Calculated properties

## CsRbMg4Hg4As6 (Fmmm)
LAK results
remark: doubtful: it includes the strain energy of another functional's geometry
ΔE<sub>mix</sub> vs. Pmmm CsMg<sub>2</sub>Hg<sub>2</sub>As<sub>3</sub> and Pmmm RbMg<sub>2</sub>Hg<sub>2</sub>As<sub>3</sub>: 1.227 meV per atom